Computed values

Compound & Symmetry & Method & Energy of mixing from Cs2SnI6 and Cs2SnCl6 in the Fm-3m structure [meV/atom] \\
\hline
orthorhombic SnCs2I3Cl3 & Fmm2 & DFT-PBE & 18.31 \\